Compound & Space group & System & Functional & Remark & Calculated bandgap energy [eV] \\
\hline
Zr2S3(11-20) slab & R-3 & 6.1 Å thick layer & LDA & - & 0.00 \\
Ti6CrMn2Ir3 & Cmmm & - & HSE06 & - & 0.00 \\
InMnI3 & C2/m & - & optB88-vdW & not the ground state & 1.07 \\
In3GaAl4Sb8 & Pm & - & GW (G0W0 from r²SCAN) & - & 1.06 \\
Ni2Fe2Co3 & Cm & - & HSE06 & - & 0.00 \\
PdAu2Sn6(100) slab & C2/m & 15.1 Å thick layer & HSE06 & - & 0.00 \\
KHSe3 & P-1 & - & HSE06 & - & 1.53 \\
Sc2ZrGa2 & - & thin film exposing the (101) face, about 12 Å thick, orientation given in the ordered crystal's axes, with tin in place of the outermost gallium & HISS & - & 0.00 \\